polar orthorhombic (Pca21) ZrO2 with Mg on 3.12% of the cation sites and W on 3.12% of the cation sites, stress-free, one quasi-random Zr30MgWO64 cell; DFT (r2SCAN) (remark: not checked against measurements); ε$_∞$ (mean): 5.05
P42/nmc-phase HfO$_2$ whose cation sites are 3.12% Ba and whose O sites are 1.56% vacant, the vacancies compensating the dopant, σ = 0, single SQS configuration, Hf$_{31}$BaO$_{63}$; r²SCAN+rVV10 (remark: not checked against measurements; the tetragonal cell is distorted, and is tetragonal only on average); ε$_∞$ (mean): 4.74
P42/nmc-phase ZrO$_2$ whose cation sites are 12.5% Y and whose O sites are 3.12% vacant, the vacancies compensating the dopant, -2% biaxial strain relative to the polar phase's (111) plane, lowest-energy orientation for this phase, one Zr$_{28}$Y$_4$O$_{62}$ SQS cell; DFT-LDA (remark: not checked against measurements); ε$_∞$ (mean): 5.41
polar orthorhombic (Pca21) HfO2 with Dy on 18.8% of the cation sites and compensating vacancies on 4.69% of the O sites, stress-free, one quasi-random Hf26Dy6O61 cell; r²SCAN+rVV10 (remark: not checked against measurements; the polar phase is strongly distorted); ε$_∞$ (mean): 4.57
ZrO$_2$, tetragonal, S.G. P42/nmc, 6.25% of cation sites occupied by Ge, -3% biaxial strain relative to the polar phase's (111) plane, lowest-energy orientation for this phase, one Zr$_{30}$Ge$_2$O$_{64}$ SQS cell; DFT (PBEsol) (remark: not checked against measurements; the tetragonal cell is distorted, and is tetragonal only on average); ε$_∞$ (mean): 5.42
tetragonal (P42/nmc) Hf0.5Zr0.5O2 with Y on 3.12% of the cation sites, Sc on 3.12% of the cation sites and compensating vacancies on 1.56% of the O sites, stress-free, one quasi-random Hf15Zr15YScO63 cell; DFT-LDA (remark: not checked against measurements); ε$_∞$ (mean): 5.35
HfO$_2$, tetragonal, S.G. P42/nmc, 12.5% of cation sites occupied by Ce, 0% biaxial strain relative to the polar phase's (111) plane, lowest-energy orientation for this phase, one Hf$_{28}$Ce$_4$O$_{64}$ SQS cell; r²SCAN+rVV10 (remark: not checked against measurements; the tetragonal cell is distorted, and is tetragonal only on average); ε$_∞$ (mean): 5.07
HfO$_2$, tetragonal, S.G. P42/nmc, 6.25% of cation sites occupied by Sn, +2% biaxial strain relative to the polar phase's (111) plane, lowest-energy orientation for this phase, one Hf$_{30}$Sn$_2$O$_{64}$ SQS cell; r²SCAN+rVV10 (remark: not checked against measurements; the tetragonal cell is distorted, and is tetragonal only on average); ε$_∞$ (mean): 4.68
P42/nmc-phase Hf$_{0.5}$Zr$_{0.5}$O$_2$ whose cation sites are 12.5% Y and whose O sites are 3.12% vacant, the vacancies compensating the dopant, σ = 0, single SQS configuration, Hf$_{14}$Zr$_{14}$Y$_4$O$_{62}$; r²SCAN+rVV10 (remark: not checked against measurements); ε$_∞$ (mean): 4.79
monoclinic HfO$_2$, space group P21/c, with Mg on 6.25% and Ta on 12.5% of cation sites, σ = 0, single SQS configuration, Hf$_{26}$Ta$_4$Mg$_2$O$_{64}$; DFT (PBEsol) (remark: not checked against measurements); ε$_∞$ (mean): 5.01
polar orthorhombic (Pca21) HfO$_2$ with In on 6.25% of the cation sites and Nb on 6.25% of the cation sites, σ = 0, single SQS configuration, Hf$_{28}$In$_2$Nb$_2$O$_{64}$; hybrid DFT (HSE06) (remark: not checked against measurements); ε$_∞$ (mean): 4.50
Lu-doped monoclinic HfO$_2$ (P21/c) with Lu on 18.8% of cation sites and charge-compensating vacancies on 4.69% of O sites, σ = 0, single SQS configuration, Hf$_{26}$Lu$_6$O$_{61}$; hybrid DFT (HSE06) (remark: not checked against measurements); ε$_∞$ (mean): 4.09
tetragonal (P42/nmc) HfO2 with Ce on 9.38% of the cation sites, stress-free, one quasi-random Hf29Ce3O64 cell; r²SCAN+rVV10 (remark: not checked against measurements); ε$_∞$ (mean): 5.00
monoclinic ZrO$_2$, space group P21/c, with Y on 3.12% and V on 3.12% of cation sites, σ = 0, single SQS configuration, Zr$_{30}$YVO$_{64}$; r²SCAN+rVV10 (remark: not checked against measurements); ε$_∞$ (mean): 4.96
tetragonal (P42/nmc) HfO$_2$ co-doped with 3.12 at.% Sc and 3.12 at.% Ta (cation basis), σ = 0, single SQS configuration, Hf$_{30}$ScTaO$_{64}$; DFT-LDA (remark: not checked against measurements; the cell is held, and may deform if free); ε$_∞$ (mean): 5.25
HfO$_2$, tetragonal, S.G. P42/nmc, 37.5% of cation sites occupied by Sn, σ = 0, single SQS configuration, Hf$_{20}$Sn$_{12}$O$_{64}$; DFT (r2SCAN) (remark: not checked against measurements; the tetragonal cell is distorted, and is tetragonal only on average); ε$_∞$ (mean): 4.58
polar orthorhombic (Pca21) ZrO2 with Lu on 12.5% of the cation sites and Ta on 12.5% of the cation sites, stress-free, one quasi-random Zr24Lu4Ta4O64 cell; DFT (PBEsol) (remark: not checked against measurements); ε$_∞$ (mean): 5.50
Hf$_{0.5}$Zr$_{0.5}$O$_2$ (Pca2₁) doped with Ce at 18.8% of the cation sublattice, σ = 0, single SQS configuration, Hf$_{13}$Zr$_{13}$Ce$_6$O$_{64}$; r²SCAN+rVV10 (remark: not checked against measurements); ε$_∞$ (mean): 5.29
polar orthorhombic (Pca21) ZrO$_2$ with In on 12.5% of the cation sites and Ta on 12.5% of the cation sites, σ = 0, single SQS configuration, Zr$_{24}$In$_4$Ta$_4$O$_{64}$; DFT-LDA (remark: not checked against measurements); ε$_∞$ (mean): 5.54
tetragonal (P42/nmc) HfO2 with Y on 3.12% of the cation sites and Nb on 3.12% of the cation sites, stress-free, one quasi-random Hf30YNbO64 cell; hybrid DFT (HSE06) (remark: not checked against measurements); ε$_∞$ (mean): 4.47
tetragonal (P42/nmc) Hf0.5Zr0.5O2 with uncompensated vacancies on 3.12% of the O sites, clamped to the polar phase's (111) plane at 0% biaxial strain, in its own lowest orientation, one quasi-random Hf16Zr16O62 cell; DFT (PBEsol) (remark: not checked against measurements); ε$_∞$ (mean): 5.89
HfO$_2$:Al (Pca2₁, Al on 6.25% of cation sites, 1.56% of O sites vacant for charge balance), dopants filling adjacent (010) cation planes in turn, no external stress, supercell composition Hf$_{30}$Al$_2$O$_{63}$; r²SCAN+rVV10 (remark: not checked against measurements); ε$_∞$ (mean): 4.61
Hf$_{0.5}$Zr$_{0.5}$O$_2$ in the monoclinic P21/c phase, La substituting on 3.12% of cation sites and F on 1.56% of anion sites, σ = 0, single SQS configuration, Zr$_{16}$Hf$_{15}$LaO$_{63}$F; hybrid DFT (HSE06) (remark: not checked against measurements); ε$_∞$ (mean): 4.36
P42/nmc-phase HfO$_2$ whose cation sites are 12.5% Sc and whose O sites are 3.12% vacant, the vacancies compensating the dopant, -2% biaxial strain relative to the polar phase's (001) plane, lowest-energy orientation for this phase, one Hf$_{28}$Sc$_4$O$_{62}$ SQS cell; r²SCAN+rVV10 (remark: not checked against measurements; the tetragonal cell is distorted, and is tetragonal only on average); ε$_∞$ (mean): 4.70